formula  symmetry  functional  remark  result
MgHfIn2  P4/mmm  DFT-r2SCAN  -  bulk modulus B 82 GPa
Na₃Mg₂NpO₆  C2/m  DFT-r2SCAN  -  hole effective mass along the b axis 19 m0; hole band mass in a direction inclined at 4° to [001] 38 m0; hole effective mass at 4° from the normal to the bc plane 40 m0
Ca2NiAs2  Cmc21  DFT-r2SCAN  -  Ni-site Vzz -5.48 ×10²¹ V/m²; (Vxx − Vyy)/Vzz at the Ni site 0.36; abs(CQ) for Ni 21.4 MHz; frequency of the uppermost Ni NQR line 11.0 MHz
CaRhAs  P2₁3  DFT-r2SCAN  -  bare Drude plasma energy 2.44 eV; first (lowest) plasmon energy 12.86 eV; plasmonic quality factor −ε1/ε2 at 633 nm 0.04; solar-weighted absorptance of an optically thick sample 47 %; daylight transmission at 10 nm thickness 32 %; mean imaginary dielectric constant ε₂ due to interband transitions at wavelengths of 800 to 2500 nm 31
FeV(PO₄)₂  P1  r2SCAN+U  -  mean Bader effective charge QB of Fe 1.74 e; mean Bader effective charge QB of V 2.24 e; mean Bader effective charge QB of P 3.90 e; mean Bader effective charge QB of O -1.47 e
CaTe2F10  C2/c  DFT-HSE06  -  calculated electronic band gap 6.78 eV
Ti₆NSe₂  C2/m  DFT-r2SCAN  metallic, and in good metals electrons carry most of the heat  Pugh's ratio B/G 1.99; P-wave velocity VP 6.62 km s⁻¹; transverse acoustic velocity 3.63 km s⁻¹; vm 4.05 km s⁻¹; characteristic Debye temperature Θ 493 K; amorphous limit of the lattice thermal conductivity 1.3 W/(m·K)
Fe3AgN  Pm-3m  DFT-r2SCAN  -  total magnetic moment per atom 1.62 μB/atom
orthorhombic perovskite strontium plumbate  -  DFT-r2SCAN  -  bulk modulus B 124 GPa
ZrAuIn  P6₃mc  DFT-r2SCAN  -  volume per atom 21.1 A^3/atom
Zr₂NbRu₃  Cmmm  DFT-r2SCAN  -  4d-projected electron count per Zr site in the occupied bands 2.9; Zr 4d-band center vs. EF (occupied states) -3.28 eV; 4d-projected electron count per Nb site in the occupied bands 4.0; Nb 4d-band center vs. EF (occupied states) -3.40 eV; 4d-projected electron count per Ru site in the occupied bands 7.3; Ru 4d-band center vs. EF (occupied states) -3.23 eV
Ca₃Ga₄Si₂  C2/m  DFT-r2SCAN  -  second-order elastic constant C46 -12.4 GPa
Na2LiBe2F7  P-421m  r2SCAN with spin–orbit coupling  -  valence-band spin splitting 0.00 meV; SOC-induced conduction-band spin splitting 0.00 meV
Ca8P5Br  I-4  DFT-r2SCAN  -  in-plane (ab) electron effective mass 2.1 m0; electron effective mass along [001] 1.1 m0
Rb₃CdBr₅  I4/mcm  r2SCAN+rVV10  -  in-plane (ab) electron effective mass 0.49 m0; electron effective mass along [001] 0.44 m0
Sc₆IrSb₂  P6̄2m  DFT-r2SCAN  -  reflectance at 450 nm 36 %; reflectance at 550 nm 36 %; reflectance at 633 nm 43 %; reflectance at 650 nm 45 %
Cs₃Li₂I₅  Imm2  r2SCAN+rVV10  -  electron density-of-states effective mass 0.59 m0; conduction band effective density of states Nc at 300 K 1.1e+19 per cm³; spacing of the two lowest CBs 0.09 eV; hole eff. mass 1.6 m0; m*_DOS,h 1.5 m0; valence band effective density of states Nv at 300 K 4.5e+19 per cm³
InV₂Cl₆  P3̄1m  r2SCAN+U+rVV10  -  average atomic basin volume of indium from Bader analysis 21.4 Å3; average atomic basin volume of vanadium from Bader analysis 10.9 Å3; average atomic basin volume of chlorine from Bader analysis 27.9 Å3
Zr₂BSe  R3̄m  DFT-r2SCAN  metallic, and in good metals electrons carry most of the heat  Pugh's ratio B/G 1.42; P-wave velocity VP 6.37 km s⁻¹; transverse acoustic velocity 3.84 km s⁻¹; vm 4.24 km s⁻¹; characteristic Debye temperature Θ 485 K; amorphous limit of the lattice thermal conductivity 1.2 W/(m·K)
YPd₄CuZn₂  R3̄m  DFT-r2SCAN  -  lightness in the CIE L*a*b* color space 79; redness (a*) 2; color parameter b* 4; colour coordinate C* (CIELAB) 5
CaMg(SO₄)₂  P3̄m1  DFT-r2SCAN  -  energy offset between the first and second valence bands 0.10 eV
Ba3P3O10Cl  Pca21  DFT-r2SCAN  -  5p-projected electron count per Ba site in the occupied bands 6.0; occupied Ba 5p band center relative to the valence band maximum -10.07 eV; 3p-projected electron count per P site in the occupied bands 1.1; occupied P 3p band center relative to the valence band maximum -5.13 eV; 2p-projected electron count per O site in the occupied bands 5.1; occupied O 2p band center relative to the valence band maximum -2.56 eV
YNi4Ge2  P42/mnm  DFT-r2SCAN  -  reflectance at 450 nm 46 %; reflectance at 550 nm 58 %; reflectance at 633 nm 59 %; reflectance at 650 nm 60 %
Pr₂Co₂Al  C2/c  DFT-r2SCAN  -  average spin moment per Co atom including induced moments 0.73 μB